First-principles data

Q: What does HSE06 on r2SCAN+rVV10 geometries give for an M-phase (P21/c) Hf0.5Zr0.5O2 (001) film with 6 layers of metal ions and vacuum on both sides (Hf and Zr alternating plane by plane, 2 surface O swapped one-for-one for NH on each side of a cell of area 27 Å²) (remark: not checked against measurements; sensitive to the arrangement of H; the k-mesh can miss a band edge)?
A: The surface ionization potential on the side where the vacuum level lies higher is 6.48 eV, the ionisation potential referenced to the lower of the two faces' vacuum levels is 6.04 eV, the electron affinity (EA) at the higher-vacuum-level face is 2.08 eV, the electron affinity relative to the lower of the film's two vacuum levels is 1.64 eV and the theoretical E_gap (counting any surface states) is 4.40 eV.